Calculated properties

We ran rev-vdW-DF2 on an ordered monolayer of the sulfonic acid C18H38O3S (R-SO3H → RSO3* + ½ H2, R = octadecyl) on pristine (111) facet of Cu (4.55 × 10¹⁴ molecules/cm², 1 per cell) (remark: not checked against measurements) and found that its grafting energy per molecule from the vapour onto the ungrafted surface (favourable when negative) is -2.43 eV, its monolayer formation energy per unit area from the uncoated surface and the gas (negative if favourable) is -11.1 eV/nm² and its work function of the bare surface is 5.08 eV.
When an ordered monolayer of the thiol C10H5F17S (R-SH → RS* + H*, R = 1H,1H,2H,2H-perfluorodecyl, H* on a surface anion) on clean (001) surface of monoclinic HfO2 (3.79 × 10¹⁴ molecules/cm², 1 per cell) is calculated with r2SCAN+rVV10 on rev-vdW-DF2 geometries (remark: not checked against measurements), the grafting energy per molecule from the vapour onto the ungrafted surface (favourable when negative) is -2.63 eV.
When an ordered monolayer of the phosphonic acid C10H6F17O3P (R-PO(OH)2 → RPO3H* + ½ H2, R = 1H,1H,2H,2H-perfluorodecyl) on pristine (110) facet of Mo (3.58 × 10¹⁴ molecules/cm², 1 per cell) is calculated with optB88-vdW on rev-vdW-DF2 geometries (remark: not checked against measurements), the grafting energy per molecule from the vapour onto the ungrafted surface (favourable when negative) is -3.97 eV.
We ran BEEF-vdW on rev-vdW-DF2 geometries on an ordered monolayer of the amine C12H27N (R-NH2 → RNH2*, R = dodecyl) on bare α-Al2O3(0001) (2.56 molecules per nm², 1 per cell) (remark: not checked against measurements) and found that its grafting energy per molecule from the vapour onto the ungrafted surface (favourable when negative) is -2.34 eV.
When an ordered monolayer of the alkyne C14H26 (R-C≡CH → RCC* + ½ H2, R = dodecyl) on pristine (0001) facet of Ru (5.29 × 10¹⁴ molecules/cm², 1 per cell) is calculated with optB88-vdW on rev-vdW-DF2 geometries (remark: not checked against measurements), the grafting energy per molecule from the vapour onto the ungrafted surface (favourable when negative) is -3.54 eV.
When an ordered monolayer of the phosphonic acid C8H19O3P (R-PO(OH)2 → RPO3* + H2, R = octyl) on bare W(110) (3.54 molecules per nm², 1 per cell) is calculated with r2SCAN+rVV10 on rev-vdW-DF2 geometries (remark: not checked against measurements), the grafting energy per molecule from the vapour onto the ungrafted surface (favourable when negative) is -4.08 eV and the work function of the bare surface is 5.02 eV.